Calculated properties

compound  system  theory  remark  result
the aqueous cleavage of the Si-O bond of Si(OSiH3)2(OCH3)-OSiH3 (a cluster model of SiO2) by F⁻  3 further explicit waters, etchant at 1 mol/L, associative path  r2SCAN-D4/SMD//B3LYP-D4  this method missed its lab check; in ωB97M-V/SMD it lies below a neighboring minimum, so is no barrier from that side  Gibbs energy of activation Δ‡G for TS1 measured from the isolated reactants (formation of the Si-F bond, 25 °C) 38.0 kJ/mol
germanium Ge-Ge bond oxidation (aqueous, oxidizer H<sub>2</sub>O<sub>2</sub>, cluster model GeH<sub>2</sub>F-GeH<sub>3</sub>)  with 3 extra water molecules treated explicitly, 1 mol L⁻¹ etchant, oxidation via a multistep mechanism  r2SCAN-D4/SMD//B3LYP-D4  this method missed its lab check; in ωB97M-V/SMD it lies below a neighboring minimum, so is no barrier from that side  ΔG(separated reactants → TS1) for Ge-O formation with 2 H transfers at 25 °C 49.2 kJ/mol
hydrolytic Si–Br scission in SiH<sub>3</sub>-Br by H<sub>3</sub>O⁺ under acidic aqueous conditions  plus 3 explicit H2O, etchant conc. 1 M, proceeding associatively  ωB97M-V/C-PCM//B3LYP-D4  this method missed its lab check; no saddle was found, so a constrained structure stands in for it; probably too high, as the hydronium must stay beside the bond  Gibbs energy of activation Δ‡G for TS1 measured from the isolated reactants (formation of the Si-O bond, 25 °C) 64.8 kJ/mol
the aqueous cleavage of the Ge-O bond of GeCl3-OGeH3 (a cluster model of GeO2) by HF2⁻  3 further explicit waters, etchant at 1 mol/L, associative path  LC-ωPBE-D3(BJ)/SMD//B3LYP-D4  this method missed its lab check; no saddle was found, so a constrained structure stands in for it  Gibbs energy of activation Δ‡G for TS1 measured from the isolated reactants (formation of the Ge-F bond, 25 °C) 40.5 kJ/mol
aqueous cleavage of the Si-N bond of Si(SiH3)(NH2)2-NHSiH3 (a cluster model of silicon-rich nitride) by H3PO4  plus 3 explicit H2O, etchant conc. 1 M, proceeding associatively  ωB97M-V/C-PCM//B3LYP-D4  this method missed its lab check; no saddle was found, so a constrained structure stands in for it  Gibbs free energy of the first transition state (Si-O bond formation and H transfer) relative to the separated reactants at 25 °C 28.1 kJ/mol; G<sub>rel</sub> of the 4th TS (Si–N bond-breaking step, 25 °C, separated reactants as reference) -13.5 kJ/mol
the aqueous cleavage of the Si-N bond of SiF3-N(SiH3)2 (a cluster model of silicon nitride) by HO2⁻ (keeping its O-O bond)  3 further explicit waters, etchant at 1 mol/L, associative path  r2SCAN-D4/SMD//B3LYP-D4  this method missed its lab check; no saddle was found, so a constrained structure stands in for it; in ωB97M-V/SMD it lies below a neighboring minimum, so is no barrier from that side  Gibbs energy of activation Δ‡G for TS1 measured from the isolated reactants (formation of the Si-O bond, 25 °C) 17.8 kJ/mol
oxidative reaction of H<sub>2</sub>O<sub>2</sub> with the Si–H bond of the silicon model cluster SiH(SiH<sub>3</sub>)<sub>2</sub>–H in aqueous medium  with 3 extra water molecules treated explicitly, 1 mol L⁻¹ etchant, oxidation via a multistep mechanism  PBE0-D3(BJ)/SMD//B3LYP-D4  this method missed its lab check; in ωB97M-V/SMD it lies below a neighboring minimum, so is no barrier from that side  ΔG(separated reactants → TS1) for Si-O formation with 2 H transfers at 25 °C 100.0 kJ/mol
the aqueous cleavage of the Si-H bond of SiF3-H by HF  3 further explicit waters, etchant at 1 mol/L, associative path  DLPNO-CCSD(T)/CBS//B3LYP-D4 plus ωB97M-V/SMD solvation  this method missed its lab check; in ωB97M-V/SMD it lies below a neighboring minimum, so is no barrier from that side  ΔG(separated reactants → TS1) for Si-F formation with 2 H transfers at 25 °C 33.3 kJ/mol
oxidative attack of peracetic acid on the Si–Ge bond of SiH<sub>2</sub>(OH)–Ge(SiH<sub>3</sub>)<sub>3</sub> (a cluster mimicking SiGe) in aqueous medium  with 3 extra water molecules treated explicitly, 1 mol L⁻¹ etchant, oxidation via a multistep mechanism  LC-ωPBE-D3(BJ)/SMD//B3LYP-D4  this method missed its lab check; in ωB97M-V/SMD it lies below a neighboring minimum, so is no barrier from that side  Gibbs free energy of the first transition state (Si-O bond formation and H transfer) relative to the separated reactants at 25 °C 62.4 kJ/mol
breaking of the silicon-hydrogen bond in Si(GeH<sub>3</sub>)<sub>2</sub>F-H (a molecular model of SiGe) by the F⁻ ion in water  plus 3 explicit H2O, etchant conc. 1 M, proceeding associatively  ωB97M-V/C-PCM//B3LYP-D4  this method missed its lab check; no saddle was found, so a constrained structure stands in for it  Gibbs energy of activation Δ‡G for TS1 measured from the isolated reactants (formation of the Si-F bond, 25 °C) 41.3 kJ/mol
the aqueous cleavage of the Si-O bond of Si(OH)3-OH by water (helped by H3PO4)  3 further explicit waters, etchant at 1 mol/L, associative path  ωB97M-V/SMD//B3LYP-D4  this method missed its lab check; in ωB97M-V/SMD it lies below a neighboring minimum, so is no barrier from that side  ΔG(separated reactants → TS1) for Si-O formation with 2 H transfers at 25 °C 77.7 kJ/mol; Gibbs free energy of the second transition state (H transfer) relative to the separated reactants at 25 °C 76.3 kJ/mol; Gibbs free energy change from the isolated reactants to transition state 3 (silicon–oxygen bond scission) at 25 °C 66.4 kJ/mol
hydrolysis of the Si–O bond in the SiO<sub>2</sub> cluster model Si(OSiH<sub>3</sub>)(OH)<sub>2</sub>-OSiH<sub>3</sub> by H2O in aqueous solution  associative mechanism, in pure water, 3 extra water molecules treated explicitly  ωB97M-V/C-PCM//B3LYP-D4  this method missed its lab check; in ωB97M-V/SMD it lies below a neighboring minimum, so is no barrier from that side  Gibbs energy of activation Δ‡G for TS1 measured from the isolated reactants (formation of the Si-O bond, 25 °C) 51.3 kJ/mol; Gibbs free energy of TS2 (2 H transfers) relative to the separated reactants at 25 °C 91.4 kJ/mol; Gibbs free energy of TS3 (H transfer) relative to the separated reactants at 25 °C 81.4 kJ/mol; G<sub>rel</sub> of the 4th TS (Si–O bond-breaking step, 25 °C, separated reactants as reference) 77.4 kJ/mol
aqueous cleavage of the Ge-O bond of Ge(OH)3-OSiH3 (a cluster model of SiGe's oxide) by acetic acid  plus 3 explicit H2O, etchant conc. 1 M, proceeding associatively  r2SCAN-D4/SMD//B3LYP-D4  this method missed its lab check; in ωB97M-V/SMD it lies below a neighboring minimum, so is no barrier from that side  Gibbs free energy of the first transition state (Ge-O bond formation and H transfer) relative to the separated reactants at 25 °C 23.6 kJ/mol
NH<sub>3</sub>-promoted aqueous Ge-Ge hydrolysis in germanium modeled as the GeH<sub>2</sub>(GeH<sub>3</sub>)-GeH<sub>3</sub> cluster  3 additional explicit water molecules, 1 M etchant, direct pathway without adduct formation  LC-ωPBE-D3(BJ)/SMD//B3LYP-D4  this method missed its lab check; no saddle was found, so a constrained structure stands in for it  Gibbs energy change ΔG at 25 °C on going from the separate reactants to the first transition state (in which Ge–O forms, Ge–Ge breaks and H is transferred) 139.9 kJ/mol
rupture of the Si–Cl bond in SiH<sub>3</sub>-Cl by hydrolysis in aqueous medium with HF as promoter  plus 3 explicit H2O, etchant conc. 1 M, proceeding associatively  PBE0-D3(BJ)/SMD//B3LYP-D4  this method missed its lab check; no saddle was found, so a constrained structure stands in for it  Gibbs energy of activation Δ‡G for TS1 measured from the isolated reactants (formation of the Si-O bond, 25 °C) 27.3 kJ/mol
aqueous cleavage of the Si-O bond of Si(OH)2-O in the ring Si(OH)2O(Si(OH)2O) (a cluster model of strained SiO2) by H3PO4  plus 3 explicit H2O, etchant conc. 1 M, proceeding associatively  LC-ωPBE-D3(BJ)/SMD//B3LYP-D4  this method missed its lab check; in ωB97M-V/SMD it lies below a neighboring minimum, so is no barrier from that side; a structure keeps a stray imaginary mode  Gibbs energy of activation Δ‡G for TS1 measured from the isolated reactants (formation of the Si-O bond, 25 °C) 19.3 kJ/mol
oxidative attack of peracetic acid on the Ge–Si bond of GeHF<sub>2</sub>–SiH<sub>3</sub> (a cluster mimicking SiGe) in aqueous medium  with 3 extra water molecules treated explicitly, 1 mol L⁻¹ etchant, oxidation via a multistep mechanism  ωB97M-V/C-PCM//B3LYP-D4  this method missed its lab check; in ωB97M-V/SMD it lies below a neighboring minimum, so is no barrier from that side  Gibbs free energy of the first transition state (Si-O bond formation and H transfer) relative to the separated reactants at 25 °C 75.9 kJ/mol
splitting of the silicon–oxygen bond in Si(OH)<sub>3</sub>-OH by the joint action of H<sub>3</sub>PO<sub>4</sub> and the H<sub>3</sub>O⁺ cation in water  1 M pre-complexed etchant, +3 explicit H2O, associative route  LC-ωPBE-D3(BJ)/SMD//B3LYP-D4  this method missed its lab check; in ωB97M-V/SMD it lies below a neighboring minimum, so is no barrier from that side  Gibbs energy of activation Δ‡G for TS1 measured from the isolated reactants (formation of the Si-O bond, 25 °C) 40.8 kJ/mol
aqueous Si–Si hydrolysis of the silicon model cluster Si(OH)<sub>3</sub>–SiH<sub>3</sub>  associative mechanism, in pure water, 4 extra water molecules treated explicitly  ωB97M-V/C-PCM//B3LYP-D4  this method missed its lab check; in ωB97M-V/SMD it lies below a neighboring minimum, so is no barrier from that side  Gibbs energy of activation Δ‡G for TS1 measured from the isolated reactants (formation of the Si-O bond, 25 °C) 54.1 kJ/mol
Ge-Si hydrolysis aided by H2NCH2CH2NH2 (aqueous, SiGe modeled as the cluster GeH<sub>2</sub>(SiH<sub>3</sub>)-SiH<sub>3</sub>)  3 additional explicit water molecules, 1 M etchant, direct pathway without adduct formation  r2SCAN-D4/SMD//B3LYP-D4  this method missed its lab check; no saddle was found, so a constrained structure stands in for it  free energy of activation for step 1 (Ge-Si bond rupture with Ge-O bond formation) relative to the separate reactants at 25 °C 143.8 kJ/mol
hydrolytic cleavage in water of the silicon–fluorine bond on a halogen-etched silicon surface modeled as a Si(SiH<sub>3</sub>)<sub>3</sub>–F cluster  associative mechanism, in pure water, 3 extra water molecules treated explicitly  LC-ωPBE-D3(BJ)/SMD//B3LYP-D4  this method missed its lab check; in ωB97M-V/SMD it lies below a neighboring minimum, so is no barrier from that side  ΔG(separated reactants → TS1) for Si-O formation with 2 H transfers at 25 °C 68.3 kJ/mol
aqueous-phase reaction of H2O with GeH(GeH<sub>3</sub>)F-GeH<sub>3</sub> (Ge cluster model) that breaks the Ge-Ge bond  associative mechanism, in pure water, 3 extra water molecules treated explicitly  LC-ωPBE-D3(BJ)/SMD//B3LYP-D4  this method missed its lab check; no saddle was found, so a constrained structure stands in for it; in ωB97M-V/SMD it lies below a neighboring minimum, so is no barrier from that side  Gibbs energy of activation Δ‡G for TS1 measured from the isolated reactants (formation of the Ge-O bond, 25 °C) 18.2 kJ/mol
the aqueous cleavage of the Si-C bond of Si(OH)3-CH2Cl (a cluster model of a low-k film, as made or after a plasma) by water  3 further explicit waters, in pure water, associative path  LC-ωPBE-D3(BJ)/SMD//B3LYP-D4  this method missed its lab check; in ωB97M-V/SMD it lies below a neighboring minimum, so is no barrier from that side  Gibbs energy of activation Δ‡G for TS1 measured from the isolated reactants (formation of the Si-O bond, 25 °C) 57.8 kJ/mol
aqueous oxidation of the Si-Si bond of SiH(GeH3)(SiH3)-SiH3 (a cluster model of SiGe) by HO2⁻  with 3 extra water molecules treated explicitly, 1 mol L⁻¹ etchant, oxidation via a multistep mechanism  ωB97M-V/SMD//B3LYP-D4  this method missed its lab check; the vibrations don't confirm a saddle  Gibbs energy of activation Δ‡G for TS1 measured from the isolated reactants (formation of the Si-O bond, 25 °C) 34.0 kJ/mol
hydrolysis of the Ge–O bond in the GeO<sub>2</sub> cluster model Ge(OH)<sub>3</sub>-OGeH<sub>3</sub> by H2O in aqueous solution  associative mechanism, in pure water, 3 extra water molecules treated explicitly  ωB97M-V/C-PCM//B3LYP-D4  this method missed its lab check; in ωB97M-V/SMD it lies below a neighboring minimum, so is no barrier from that side  Gibbs energy of activation Δ‡G for TS1 measured from the isolated reactants (formation of the Ge-O bond, 25 °C) 33.4 kJ/mol; Gibbs free energy of TS2 (2 H transfers) relative to the separated reactants at 25 °C 69.0 kJ/mol; Gibbs free energy of TS3 (H transfer) relative to the separated reactants at 25 °C 61.2 kJ/mol
the aqueous cleavage of the Si-O bond of SiH2(SiH3)-OH (a cluster model of silicon) by HF  3 further explicit waters, etchant at 1 mol/L, associative path  LC-ωPBE-D3(BJ)/SMD//B3LYP-D4  this method missed its lab check; in ωB97M-V/SMD it lies below a neighboring minimum, so is no barrier from that side  ΔG(separated reactants → TS1) for Si-F formation with 2 H transfers at 25 °C 53.6 kJ/mol; Gibbs free energy of TS2 (2 H transfers) relative to the separated reactants at 25 °C 51.9 kJ/mol
hydrolysis of the Si–O bond in the SiO<sub>2</sub> cluster model Si(OH)<sub>3</sub>-OSi(OH)F<sub>2</sub> by H2O in aqueous solution  associative mechanism, in pure water, 3 extra water molecules treated explicitly  ωB97M-V/SMD//B3LYP-D4  this method missed its lab check; in ωB97M-V/SMD it lies below a neighboring minimum, so is no barrier from that side  ΔG(separated reactants → TS1) for Si-O formation with 2 H transfers at 25 °C 64.2 kJ/mol; Gibbs free energy of TS2 (Si–O bond cleavage with H transfer) relative to the separated reactants at 25 °C 67.4 kJ/mol
cleavage of the Si–Si bond in the Si cluster model SiH(SiH<sub>3</sub>)F-SiH<sub>3</sub> by aqueous OH⁻  plus 3 explicit H2O, etchant conc. 1 M, proceeding associatively  ωB97M-V/C-PCM//B3LYP-D4  this method missed its lab check; in ωB97M-V/SMD it lies below a neighboring minimum, so is no barrier from that side  ΔG(separated reactants → TS1) for Si-O formation with 2 H transfers at 25 °C 29.7 kJ/mol; Gibbs free energy of TS3 (H transfer) relative to the separated reactants at 25 °C -14.2 kJ/mol
reaction in which HF cleaves the Nb–N bond of NbO(OH)2-NHNbO(OH)2, a model fragment of an oxidised niobium nitride surface, in an aqueous medium  with 3 extra explicit water molecules and 1 M etchant, route where the new group first attaches to the metal  ωB97M-V/C-PCM//B3LYP-D4  this method missed its lab check; in ωB97M-V/SMD it lies below a neighboring minimum, so is no barrier from that side; the vibrations don't confirm a saddle; includes the metal's uptake of water; the metal may hold too few waters; forms with a further bridge, which can be much lower, were left out  Gibbs free energy of the first transition state (Nb-F bond formation and H transfer) relative to the separated reactants at 25 °C -46.1 kJ/mol
HF-induced splitting of SiH<sub>2</sub>(GeH<sub>3</sub>)-GeH<sub>3</sub> (SiGe model cluster) at its Si–Ge bond under aqueous conditions  plus 3 explicit H2O, etchant conc. 1 M, proceeding associatively  r2SCAN-D4/SMD//B3LYP-D4  this method missed its lab check; in ωB97M-V/SMD it lies below a neighboring minimum, so is no barrier from that side  ΔG(separated reactants → TS1) for Si-F formation with 2 H transfers at 25 °C 67.1 kJ/mol; Gibbs free energy of TS3 (H transfer) relative to the separated reactants at 25 °C 83.2 kJ/mol
aqueous Ge-Si scission with OH⁻ as the etching species (GeH(GeH<sub>3</sub>)<sub>2</sub>-SiH<sub>3</sub> cluster for SiGe)  3 additional explicit water molecules, 1 M etchant, direct pathway without adduct formation  PBE0-D3(BJ)/SMD//B3LYP-D4  this method missed its lab check; no saddle was found, so a constrained structure stands in for it  free energy of activation for step 1 (Ge-Si bond rupture with Ge-O bond formation) relative to the separate reactants at 25 °C 125.5 kJ/mol
aqueous cleavage of the Si-O bond of Si(CH2NH2)(OH)2-OSiH3 (a cluster model of a low-k film or a silane's monolayer) by acid hydrolysis with H3O⁺  plus 3 explicit H2O, etchant conc. 1 M, proceeding associatively  ωB97M-V/SMD//B3LYP-D4  this method missed its lab check; in ωB97M-V/SMD it lies below a neighboring minimum, so is no barrier from that side  ΔG(separated reactants → TS1) for Si-O formation with 2 H transfers at 25 °C 5.3 kJ/mol; Gibbs free energy of TS2 (Si–O bond cleavage with H transfer) relative to the separated reactants at 25 °C 7.5 kJ/mol